{"formula": "substrate-free ZrO2 film with a thickness of 6 cation layers, cut parallel to the (111) plane of the polar Pca21 crystal", "case": "P ∥ c, 1 × (OH⁻ at +P, H⁺ at −P), 2 La_Zr + 1 V_O per 46 Å² cell, dopants in the +P surface cation layer", "xc": "PBEsol on r²SCAN+rVV10 geometries", "remark": "not checked against measurements; sensitive to the arrangement of H", "E_vac offset change vs. undoped film (P+ face minus P− face) [eV]": -1.17}